Calculated properties

a mean-field microkinetic model on rev-vdW-DF2 (worse than guessing on published processes) run on thermal ALD of Cu on Cu(111) from Cu(P(CH3)3)(acac), then chd, doses: 10 Pa for 2 s then 100 Pa for 10 s, with 5 s purges, acac: acetylacetonate, chd: 1,3-cyclohexadiene (remark: this model missed its lab check; the model has no sink for the precursor's carbon, so any that stays limits growth; unlimited, CVD-like growth from an endless supply of gas) finished: net Cu growth per cycle at 100 °C = 30000 atoms/nm², net Cu growth per cycle at 200 °C = 65000 atoms/nm², net Cu growth per cycle at 300 °C = 1100 atoms/nm²